{"compound": "LuAlLa2O6", "space_group": "P3m1, #156", "method": "DFT (PBE)", "formation energy per atom [eV per atom]": -3.06}
{"compound": "SnZrBa2O6", "space_group": "P4/mmm, #123", "method": "SevenNet-0 (machine-learned potential)", "formation energy per atom [eV per atom]": -2.76}
{"compound": "Co9NbTaTi", "space_group": "Amm2, #38", "method": "DFT (PBE)", "formation energy per atom [eV per atom]": -0.22}
{"compound": "Mn3IrN", "space_group": "Pm-3m", "method": "DFT (PBEsol)", "remark": "doubtful", "formation energy per atom [eV per atom]": -0.28}
{"compound": "ScGe2SbS5", "space_group": "P3m1, #156", "method": "r2SCAN meta-GGA", "remark": "doubtful: it includes the strain energy of another functional's geometry", "formation energy per atom [eV per atom]": -0.71}
{"compound": "WVC2", "space_group": "Pmm2", "method": "DFT (PBEsol)", "formation energy per atom [eV per atom]": -0.16}
{"compound": "TiSi2O6", "space_group": "C222, #21", "method": "SevenNet-0+D3(BJ) (machine-learned potential)", "formation energy per atom [eV per atom]": -2.89}
{"compound": "ZnMgSe2", "space_group": "Cm, #8", "method": "MACE-MPA-0 (machine-learned potential)", "formation energy per atom [eV per atom]": -0.98}